Crystal  Symmetry  Method  Remark  Enthalpy of formation [eV per atom]
W3B2  P4/mbm  r2SCAN+SOC  doubtful: it includes the strain energy of another functional's geometry  -0.26
ordered Si0.5Sn0.5  Fmmm  rev-vdW-DF2  doubtful: it includes the strain energy of another functional's geometry  0.28
TlAlPo2  I4/mcm  HSE06  -  -0.40
Al3BN2P2  P3m1  r2SCAN+D3(BJ)-ATM  -  -0.80
ordered Ba0.5Sr1.5HfSe4  Pm  BEEF-vdW  doubtful: it includes the strain energy of another functional's geometry  -1.70
HfSn2S4Se2  C2/m  HSE06+D3(BJ)  doubtful: it includes the strain energy of another functional's geometry  -0.89
LaAg2SnGe  I4mm  PET-OMAD-S (machine-learned potential)  -  -0.48
InGa4Bi  P6/mmm  PBEsol+D3  doubtful: it includes the strain energy of another functional's geometry  0.06
ordered CuCd1.5Hg0.5GaSe4  C2  PET-OMat-S (machine-learned potential)  -  -0.47
AgBiSb2Te4  I4/mmm  PBEsol  -  -0.04
ZrTa2Ir2Ga2  R-3m  OFR2  doubtful: it includes the strain energy of another functional's geometry  -0.58
CaIn3Bi2  C2/c  r²SCAN  -  -0.27
Nb4Ir5Zn  P4/mmm  MACE-MPA-0 (machine-learned potential)  -  -0.47
SrCu2O3  Pmmn  PBEsol  -  -1.41
W3RuIr2  P4/mmm  SevenNet-l3i5 (machine-learned potential)  -  -0.14
AuPd2InSn2  P-3m1  PET-MAD-S 1.6 (machine-learned potential)  -  -0.26